{"compound": "Ir3CuAl4", "space_group": "P4/mmm", "system": "(110) surface, 8.4 Å film", "method": "HSE06", "calculated energy band gap [eV]": 0.00}
{"compound": "SrTaNiAs2", "space_group": "F222", "method": "r2SCAN", "elastic-constant Debye temperature T_D [K]": 230.4}
{"compound": "Hf4PdSbTi2", "space_group": "Pm", "method": "WC", "DOS within ~0.4 eV of E_F [states/eV per atom]": 1.049}
{"compound": "AgInBi", "space_group": "F-43m", "system": "(110) surface, 12.0 Å film", "method": "PBEsol+D3(BJ)", "remark": "doubtful: it includes the strain energy of another functional's geometry", "specific surface energy [J m⁻²]": 0.88}
{"compound": "ordered Mg0.375Zn0.625S0.625Se0.375", "space_group": "P3m1", "system": "neutral zinc vacancy defect (site 1 of 5), 64-atom cell, from the pure elements", "method": "PET-OMat-S (machine-learned potential)", "E_f [eV]": 2.90}
{"compound": "Al3Ga4Sb7", "space_group": "P1", "method": "optB88-vdW", "calculated largest gap near E_F [eV]": 0.480, "calculated HOMO-LUMO energy gap ΔE_HL [eV]": 0.480}
{"compound": "Hf3C2Sn", "space_group": "P63/mmc", "system": "Al substituting for Sn, 1 in 6", "method": "r2SCAN", "remark": "doubtful", "substitution energy E_sub [eV]": 0.07}
{"compound": "YSc2InN", "space_group": "P4/mmm", "system": "neutral H interstitial, 30-atom cell", "method": "r2SCAN", "largest host-atom relaxation distance [Å]": 0.184}
{"compound": "ordered MgSe0.5Te0.5", "space_group": "R-3m", "method": "PBEsol", "B_0 [GPa]": 57}
{"compound": "Se4SnZn2", "space_group": "P-42m", "system": "neutral native tin interstitial, 28-atom cell, from the pure elements", "method": "HSE06", "remark": "doubtful: it includes the strain energy of another functional's geometry", "E_f [eV]": 2.47}
{"compound": "In2N7Sc2Y3", "space_group": "Imm2", "system": "neutral oxygen interstitial defect, 28-atom cell", "method": "HSE06", "calculated largest gap near E_F [eV]": 2.262, "calculated HOMO-LUMO energy gap ΔE_HL [eV]": 2.262}
{"compound": "rutile-type IrO2", "system": "ruthenium substitutional on iridium, 1 in 8", "method": "HSE06", "DOS within ~0.4 eV of E_F [states/eV per atom]": 0.356}
{"compound": "AsRhV(100) surface", "space_group": "Pnma", "system": "12.1 Å film", "method": "PBEsol", "remark": "doubtful", "magnetic moment per atom [μ_B/atom]": 0.04}
{"compound": "GaHf2N(10-10) surface", "space_group": "P63/mmc", "system": "11.0 Å film", "method": "PBEsol", "specific surface energy [J m⁻²]": 2.55}
{"compound": "ordered MoSe0.5Te1.5", "system": "neutral tellurium vacancy defect (site 1 of 3) in a sheet, 36-atom cell", "method": "PBEsol", "remark": "doubtful", "electron work function [eV]": 4.46}
{"compound": "V3Mo", "space_group": "Cmcm", "system": "(010) surface, 8.4 Å film", "method": "r2SCAN", "DOS within ~0.2 eV of E_F [states/eV per atom]": 1.242}